C₁₁H₁₀N₂O₆ (P-1, triclinic) | r2SCAN+rVV10 | shortest C–H bond length 1.08 angstrom | shortest C–O bond length 1.21 angstrom | shortest O–N bond length 1.23 angstrom | C–C nearest-neighbor distance 1.38 angstrom | shortest C–N bond length 1.39 angstrom
Sm2MnTiO6 (P21/c) | r2SCAN+U | elastic modulus c11 276 GPa | elastic modulus c12 133 GPa | elastic modulus c13 118 GPa | elastic modulus c22 276 GPa | elastic modulus c23 133 GPa | elastic modulus c33 245 GPa